## C6H6O7 (P212121, orthorhombic), at 2 GPa
evGW@r2SCAN results
calculated direct band gap: 8.777 eV

## C4H9NO2Se (P-1), -0.5% uniaxial strain along [010]
DD-r2SCANH results
calculated direct band gap: 6.960 eV

## ordered K0.25Li0.75HSe (P2, monoclinic)
DD-r2SCANH results
calculated direct band gap: 5.071 eV

## As2O3 (arsenic(III) oxide) (P21/m, monoclinic)
MN12-SX results
calculated direct band gap: 5.036 eV
experiment: As2O3 (monoclinic, P21/c): band gap = 4.0 eV

## Bi2GeO5 (Cmc21, orthorhombic)
PBE0-1/3 results
calculated direct band gap: 5.196 eV
experiment: Bi2GeO5 (orthorhombic, Cmc21): optical gap = 3.35 eV (powder, nanostructure, from absorption edge near 370 nm, nanosheet microflowers, UV-vis diffuse reflectance)

## rorisite (CaFCl), +2.4% equibiaxial strain in (001)
DD-r2SCANH results
calculated direct band gap: 9.240 eV

## MgLa2TiO6 (R-3, rhombohedral)
mBEEF results
calculated direct band gap: 3.845 eV

## Hg3Al2Se6 (R3)
GW (G0W0 from r2SCAN) results
calculated direct band gap: 1.562 eV

## In3Al2As2Sb3 (R3m), on the lattice of In3Al2P2Sb3
HSE06 results
calculated direct band gap: 0.495 eV

## C9H5N (P-1), +1.5% biaxial strain in the (001) plane, other dimensions held
HSE06+D3(BJ) results
remark: doubtful: a control may not isolate what it is meant to, or may not be quite as described
calculated direct band gap: 3.952 eV

## SeO2Cl2 (Fdd2, orthorhombic), at 4 GPa
DD-RSH-CAM results
calculated direct band gap: 5.443 eV

## spinel cadmium aluminate, at 4 GPa
HLE17 results
calculated direct band gap: 4.025 eV